Simulation summary

HSE06 hybrid DFT gives the (1-32) face of Lu<sub>4</sub>Zr<sub>3</sub>O<sub>12</sub> (P1, no. 1) (outermost layer Lu<sub>4</sub>Zr<sub>3</sub>O<sub>11</sub>, subsurface O, from the bulk band edges) an electron affinity of 0.66 eV.

HSE06 hybrid DFT gives the (101) face of Rb<sub>2</sub>AgCl<sub>3</sub> (Pnma, no. 62) (outermost layer Ag, subsurface 2 Cl, from the bulk band edges) an electron affinity of 2.45 eV.

HSE06 hybrid DFT predicts that the (100) face of orthorhombic perovskite lanthanum indium oxide (outermost layer 2 O, subsurface LaO, from the bulk band edges) has an electron affinity of 2.37 eV.

HSE06 hybrid DFT gives the (11-1) surface of Ag2CO3 (P21/m) (ending in AgO over C, from the bulk band edges) an electron affinity of 4.10 eV.

r2SCAN meta-GGA predicts that the (001) surface of Ag2CdZn3Ga2S8 (P1) (ending in AgGaS2 over S, from the bulk band edges) has an electron affinity of 4.13 eV.

r2SCAN meta-GGA predicts that the (112) face of BaMnAsF (P4/nmm, no. 129) (outermost layer BaAs, subsurface Mn<sub>2</sub>F<sub>2</sub>, from the bulk band edges) has an electron affinity of 2.27 eV.

HSE06 hybrid DFT predicts that the (001) face of AgHg<sub>2</sub>GaS<sub>4</sub> (I-42m, no. 121) (outermost layer half a layer of Hg, subsurface 2 S, from the bulk band edges) has an electron affinity of 4.78 eV.

r2SCAN meta-GGA predicts that the (110) face of CuHg<sub>2</sub>AlS<sub>4</sub> (I-4, no. 82) (outermost layer half a layer of CuHg, subsurface S, from the bulk band edges) has an electron affinity of 5.71 eV.

r2SCAN meta-GGA gives the (10-10) face of phase II caesium nitrate (outermost layer O, subsurface O and O, from the bulk band edges) an electron affinity of 2.24 eV.

HSE06 hybrid DFT predicts that the (001) face of Ba<sub>5</sub>Cd<sub>2</sub>Sb<sub>4</sub>O<sub>2</sub> (C2/m, no. 12) (outermost layer Ba, subsurface O, from the bulk band edges) has an electron affinity of 1.79 eV.

HSE06 hybrid DFT predicts that the (010) face of kotoite-type cadmium orthoborate (outermost layer O, subsurface B, 2 O and 3 Cd, from the bulk band edges) has an electron affinity of 5.56 eV.

r2SCAN+U gives the (0001) surface of Fe2(SO4)3 (R-3) (ending in Fe over 3 O, from the bulk band edges) an electron affinity of 6.80 eV.

r2SCAN meta-GGA gives the (01-12) face of Ba<sub>4</sub>HfO<sub>6</sub> (R-3c, no. 167) (outermost layer half a layer of Ba, subsurface O, from the bulk band edges) an electron affinity of -1.45 eV.

r2SCAN+U gives the (331) face of cubic dipotassium hexafluoromanganate (outermost layer half a layer of F, subsurface half a layer of KF, half a layer of Mn, half a layer of KF, 2 F, half a layer of F and KF, from the bulk band edges) an electron affinity of 4.77 eV.

HSE06 hybrid DFT predicts that the (011) surface of NaCuZr2F11 (P-1) (ending in half a plane of F over 2 F, from the bulk band edges) has an electron affinity of 4.80 eV.

r2SCAN+U+rVV10 gives the (001) face of C<sub>4</sub>H<sub>6</sub>MnO<sub>6</sub> (P2<sub>1</sub>2<sub>1</sub>2<sub>1</sub>, no. 19) (outermost layer H (out of H<sub>3</sub>O<sub>2</sub>), subsurface H<sub>2</sub>O<sub>2</sub> (out of H<sub>3</sub>O<sub>2</sub>) and MnO, from the bulk band edges) an electron affinity of 1.35 eV.